DFT results

SevenNet-0 (machine-learned potential) gives Sr2TiPbO6 (space group R-3) a formation energy from the elements of -2.43 eV per atom.